Compound  Symmetry  System  Theory  Remark  Result
tantalum tungsten molybdenum nitride (TaW4MoN6)  P3m1  neutral V_W (site 4 of 4), 48-site supercell  r2SCAN  -  electronic density of states near the Fermi level (within about 0.4 eV) 0.545 states/eV per atom
intermetallic Sr2Pd5AuGa2  P4mm  -  r2SCAN  -  electronic density of states near the Fermi level (within about 0.4 eV) 0.338 states/eV per atom
intermetallic MgNi3  P-4m2  neutral V_Ni (12-fold site), 24-site supercell  HSE06  -  electronic density of states near the Fermi level (within about 0.4 eV) 0.634 states/eV per atom
intermetallic LaNi4Cu  F-43m  Co_Cu, 1 out of 4  PBEsol  -  electronic density of states near the Fermi level (within about 0.4 eV) 1.147 states/eV per atom; spin polarisation of the electronic states near the Fermi level -25.37 %; total spin moment ms of the cell 4.602 μ_B; largest single-site spin moment (m_max) 1.894 μ_B
TaSi4C5  P3m1  Bi substituting for Ta, 1 in 4  r2SCAN-L  -  electronic density of states near the Fermi level (within about 0.4 eV) 0.174 states/eV per atom
intermetallic UAu2Al2  Cmme  -  r2SCAN  not the ground state  electronic density of states near the Fermi level (within about 0.4 eV) 0.852 states/eV per atom; spin polarisation of the electronic states near the Fermi level 44.98 %; largest single-site spin moment (m_max) 2.626 μ_B
intermetallic La2Ir3Ga  R-3m  neutral V_Ga, 24-site supercell  r2SCAN+rVV10  -  electronic density of states near the Fermi level (within about 0.4 eV) 0.528 states/eV per atom
scandium titanium ruthenium silicide (Sc2TiRu3Si3)  Cm  As_Si (next to 3 Ru, 4 Sc and 2 Ti), 1 out of 9  HSE06  -  electronic density of states near the Fermi level (within about 0.4 eV) 0.263 states/eV per atom
intermetallic PdNi7  P4/mmm  -  BEEF-vdW  -  electronic density of states near the Fermi level (within about 0.4 eV) 1.454 states/eV per atom; spin polarisation of the electronic states near the Fermi level -67.12 %; largest single-site spin moment (m_max) 0.664 μ_B
intermetallic Ti2Pd3Ag  P4mm  -  TM  -  electronic density of states near the Fermi level (within about 0.4 eV) 0.544 states/eV per atom
intermetallic MgAg6Al  P4/mmm  Hg_Al, 1 out of 4  HSE06  -  electronic density of states near the Fermi level (within about 0.4 eV) 0.249 states/eV per atom
strontium scandium bismuth sulfide (Sr2Sc2Bi2S)  I4/mmm  neutral Sr_Bi, 35-site supercell  r2SCAN+SOC  -  electronic density of states near the Fermi level (within about 0.4 eV) 0.929 states/eV per atom
SnPdTeSe3  P2_1  -  MS-B86bl  -  electronic density of states near the Fermi level (within about 0.4 eV) 0.260 states/eV per atom
intermetallic MgGa12  Im-3  -  r2SCAN  -  electronic density of states near the Fermi level (within about 0.4 eV) 0.351 states/eV per atom
A15 trimolybdenum silicide  -  Cd_Si, x_Cd = 25%  optB88-vdW  -  electronic density of states near the Fermi level (within about 0.4 eV) 0.495 states/eV per atom
palladium indium antimonide (Pd12In3Sb)  P4/mmm  neutral H_i, 32-site supercell  OFR2  -  electronic density of states near the Fermi level (within about 0.4 eV) 0.582 states/eV per atom
YCuSi  P4/nmm  Ga substituting for Si, 1 in 8  HSE06  -  electronic density of states near the Fermi level (within about 0.4 eV) 0.268 states/eV per atom
LaPd4Hg  F-43m  -  HSEsol  -  electronic density of states near the Fermi level (within about 0.4 eV) 0.291 states/eV per atom
intermetallic Zr2PdAu3  P4mm  Ni_Pd, 1 out of 4  r2SCAN+rVV10  -  electronic density of states near the Fermi level (within about 0.4 eV) 0.375 states/eV per atom
intermetallic MoRu7Co2  Cm  -  LDA  -  electronic density of states near the Fermi level (within about 0.4 eV) 1.051 states/eV per atom
BaMg6Au4  P-6m2  -  LDA (VWN)  -  electronic density of states near the Fermi level (within about 0.4 eV) 0.490 states/eV per atom
Hf3Cu6Ga5  C2/m  neutral Cu vacancy (6-fold site), 28-atom cell  r2SCAN  -  electronic density of states near the Fermi level (within about 0.4 eV) 0.344 states/eV per atom
intermetallic VFe4Al3  P4/mmm  -  PBEsol  -  electronic density of states near the Fermi level (within about 0.4 eV) 0.822 states/eV per atom; spin polarisation of the electronic states near the Fermi level -42.27 %; largest single-site spin moment (m_max) 0.728 μ_B
calcium lanthanum telluride (CaLa6Te8)  I4/mmm  neutral Ca_i, 30-site supercell  PBEsol  -  electronic density of states near the Fermi level (within about 0.4 eV) 0.530 states/eV per atom